First-principles data

ordered Zr0.5Ti1.5VC3 [#12], (100) face, d_slab = 13.7 Å by GGA-PBEsol → vacuum work function 4.30 eV
YFeB [#129], (100) face, d_slab = 12.3 Å by HSE (remark: doubtful) → vacuum work function 3.55 eV
CuInSn2 [#123], (110) face, d_slab = 9.1 Å by GGA-PBEsol → vacuum work function 4.05 eV
Ca4Pt3 [#166], (10-11) face, d_slab = 12.4 Å by r2SCAN+SOC → vacuum work function 2.62 eV
Pt4Cu5Al [P-1], (001) surface, 11.5 Å film by r2SCAN+SOC → vacuum work function 5.02 eV
Ta2BSe2 [#166], 2D sheet, number of layers: 2 by rev-vdW-DF2 → vacuum work function 5.31 eV
Zr3Fe2Rh [P4/mmm], (110) surface, 9.0 Å film by r²SCAN → vacuum work function 3.99 eV
RuIr2NiAl4 [P4mm], (110) surface, 4.2 Å film by HSE → vacuum work function 4.85 eV
Pt3Au2, film, in (0001) orientation,, approximately 12 Å thick, {111} in cubic notation by DFT-LDA → vacuum work function 6.28 eV
Nb5Se4 [#87], (101) face, d_slab = 12.9 Å by HSEsol → vacuum work function 3.82 eV
HfNbSn [#139], (001) face, d_slab = 22.7 Å by HSE → vacuum work function 3.78 eV
SrZnBiSb [#139], (100) face, d_slab = 6.7 Å by SG4 → vacuum work function 3.84 eV
MgTi2Mo, film, in (110) orientation,, thickness ≈ 9 Å, indices referred to the ordered cell, Cd substituted for the outermost Mg by DFT-LDA → vacuum work function 4.60 eV
LaCrOSe2 [#12], (010) face, d_slab = 7.7 Å by GGA-PBEsol → vacuum work function 3.54 eV
RhCu5 [P4/mmm], (110) surface, 3.7 Å film by HSE → vacuum work function 4.65 eV
RuIr3 [Pm-3m], (111) surface, 6.6 Å film by GGA-PBEsol → vacuum work function 5.34 eV
SrRuIrGa2 [#119], (100) face, d_slab = 10.6 Å by r2SCAN+SOC → vacuum work function 3.90 eV
Ta8Nb5 [#2], (100) face, d_slab = 5.2 Å by HSE → vacuum work function 4.02 eV
Mg6AuGa, film, in (100) orientation,, ~7 Å thick ({110} of the parent tetragonal lattice), outermost Mg replaced by Cd by HSE → vacuum work function 4.11 eV
Pt5Ni4, film, in (001) orientation,, approximately 8 Å thick, {210} in cubic notation by HSE (remark: doubtful) → vacuum work function 4.77 eV
Fe2Pd8Au, film, in (001) orientation,, approximately 12 Å thick, indexed in the unit cell of the ordered structure by HSE (remark: doubtful: the cells may be in different spin or electronic states, so their differences needn't come from the stated change) → vacuum work function 4.39 eV
Sc6Sb5Te [#12], (010) face, d_slab = 12.3 Å by GGA-PBEsol → vacuum work function 4.13 eV
Au6Ag2Zn3 [#12], (100) face, d_slab = 9.2 Å by r²SCAN → vacuum work function 4.59 eV
SbSe2 [#164], 2D sheet, number of layers: 2 by r2SCAN+rVV10 → vacuum work function 5.43 eV